1. C$_{26}$H$_{16}$CuN$_4$O$_4$ (P-1, No. 2): r²SCAN+rVV10 m$_e$* (DOS) 11 m0, N$_C$ (300 K) 9.8e+20 cm^-3, energy distance to the next-lowest conduction band with the same spin orientation 0.03 eV, energy of the opposite-spin conduction band minimum above the CBM 0.02 eV, m$_{dh}$* 11 m0, effective density of states for holes at T = 300 K 9.4e+20 cm^-3